DFT results

Formula & Space group & System & Method & Vacuum work function [eV] \\
\hline
NiSn2 & Pnma & (010) surface, 8.0 Å film & TM & 4.40 \\